With transition-state theory on ωB97M-V//r2SCAN+rVV10, we obtain for MoCl5 adsorbed on amorphous HfO2 with 6.7 OH per nm² (1.19 nm² cell) (remark: not checked against measurements; includes a rearrangement of the surface; one patch of a glass that a learned potential made) an Arrhenius activation energy of molecular desorption at 250 °C of 3.01 eV, a log10 of the rate coefficient for molecular desorption in s⁻¹ at 150 °C of -17.9, a log10 of the rate coefficient for molecular desorption in s⁻¹ at 250 °C of -11.0, a log10 of the rate coefficient for molecular desorption in s⁻¹ at 350 °C of -6.4 and a log10 of the rate coefficient for molecular desorption in s⁻¹ at 450 °C of -3.0.

Calculations on PCl3 adsorbed on dehydrated a-SiO2 (1.4 free OH nm⁻², strained and exposed Si) (1.45 nm² surface unit cell) with transition-state theory on ωB97M-V//r2SCAN+rVV10 (remark: not checked against measurements; one patch of a glass that a learned potential made; the slab has a lower form) yield an Arrhenius activation energy of molecular desorption at 250 °C of 0.55 eV, a log10 of the rate coefficient for molecular desorption in s⁻¹ at 150 °C of 9.5, a log10 of the rate coefficient for molecular desorption in s⁻¹ at 250 °C of 10.7, a log10 of the rate coefficient for molecular desorption in s⁻¹ at 350 °C of 11.6 and a log10 of the rate coefficient for molecular desorption in s⁻¹ at 450 °C of 12.2.

Calculations on bis(cyclopentadienyl)ruthenium adsorbed on amorphous Al2O3 with 7.2 OH per nm² (1.11 nm² cell) with transition-state theory on HSE06-D3(BJ)//r2SCAN+rVV10 (remark: not checked against measurements; one patch of a glass that a learned potential made; the slab has a lower form) yield an Arrhenius activation energy of molecular desorption at 250 °C of 0.88 eV, a log10 of the rate coefficient for molecular desorption in s⁻¹ at 150 °C of 5.9, a log10 of the rate coefficient for molecular desorption in s⁻¹ at 250 °C of 7.9, a log10 of the rate coefficient for molecular desorption in s⁻¹ at 350 °C of 9.3 and a log10 of the rate coefficient for molecular desorption in s⁻¹ at 450 °C of 10.2.

With transition-state theory on rev-vdW-DF2//r2SCAN+rVV10, we obtain for butyltrihydroxysilane adsorbed on amorphous Si3N4 with 4.3×10¹⁴ cm⁻² NH2 and 4.3×10¹⁴ cm⁻² NH (1.16 nm² surface unit cell) (remark: not checked against measurements; one patch of a glass that a learned potential made; the slab has a lower form) an Arrhenius activation energy of molecular desorption at 250 °C of 1.22 eV, a log10 of the rate coefficient for molecular desorption in s⁻¹ at 150 °C of 5.7, a log10 of the rate coefficient for molecular desorption in s⁻¹ at 250 °C of 8.4, a log10 of the rate coefficient for molecular desorption in s⁻¹ at 350 °C of 10.3 and a log10 of the rate coefficient for molecular desorption in s⁻¹ at 450 °C of 11.7.

With transition-state theory on optB88-vdW//r2SCAN+rVV10, we obtain for RuO4 adsorbed on a full inhibitor layer of 1,3-dimethylimidazol-2-ylidene (bound by IMe → C5H7N2* + ½ H2; 3.8 per nm²), less one molecule per cell, on Ru(0001) (clean surface) (1.57 nm² surface unit cell) (remark: not checked against measurements; with estimated vibrations) an Arrhenius activation energy of molecular desorption at 250 °C of 4.31 eV, a log10 of the rate coefficient for molecular desorption in s⁻¹ at 150 °C of -33.6, a log10 of the rate coefficient for molecular desorption in s⁻¹ at 250 °C of -23.8 and a log10 of the rate coefficient for molecular desorption in s⁻¹ at 350 °C of -17.1.

With transition-state theory on r2SCAN+rVV10, we obtain for Mo(CO)6 adsorbed on a full inhibitor layer of butyl(dimethylamino)dimethylsilane (bound by SiMe2(nBu)(NMe2) → SiC8H20N* + ½ H2; 2.0 per nm²) on W(110) (clean surface) (1.48 nm² surface unit cell) (remark: not checked against measurements; it binds more strongly between the inhibitors; with estimated vibrations) an Arrhenius activation energy of molecular desorption at 250 °C of 0.46 eV, a log10(ν_des / s⁻¹) for desorption of the intact molecule at 250 °C of 16.4, a log10 of the rate coefficient for molecular desorption in s⁻¹ at 150 °C of 10.9, a log10 of the rate coefficient for molecular desorption in s⁻¹ at 250 °C of 12.0 and a log10 of the rate coefficient for molecular desorption in s⁻¹ at 350 °C of 12.7.